{"compound": "C_i at the Σ5 (310)[001] STGB of CsCl-type RuAl", "system": "solute coverage of one atom per 0.84 nm²", "method": "r²SCAN", "remark": "not checked against measurements", "segregation energy from an interstitial site in bulk RuAl (negative if bound) (most stable site) [eV]": -0.82}
{"compound": "interstitial N at the coincidence interface of RuAl(110) with N-terminated TiN(111)", "system": "solute coverage 1 atom per 1.64 nm², 13:21 coincidence cell, 11.3° rotation, TiN strained 1.7% and -1.2%", "method": "RPBE", "remark": "not checked against measurements; an idealized interface, with no sites tried inside the TiN", "segregation energy from an interstitial site in bulk RuAl (negative if bound) (most stable site) [eV]": -0.21}
{"compound": "interstitial C at the coincidence interface of RuAl(110) with Ti(0001)", "system": "most stable interstitial site, one solute atom per 1.26 nm², matched at 10:18 surface cells, rotated by 5.3°, Ti strained by -2.2% and -4.2%", "method": "r²SCAN", "remark": "not checked against measurements; an idealized interface, with no sites tried inside the Ti", "segregation energy from an interstitial site in bulk RuAl (negative if bound) [eV]": -1.59}
{"compound": "interstitial C at the metastable form of the coincidence interface of RuAl(110) with O-terminated α-quartz SiO2(0001)", "system": "solute coverage 1 atom per 1.26 nm², 10:6 coincidence cell, 0° rotation, SiO2 strained 1.1% and -1%", "method": "RPBE", "remark": "not checked against measurements; an idealized interface, with no sites tried inside the SiO2; the partner has distorted; the clean interface may be only metastable; the host has moments that may be an artifact; the interface was relaxed in a higher electronic state", "segregation energy from an interstitial site in bulk RuAl (negative if bound) (most stable site) [eV]": -0.98}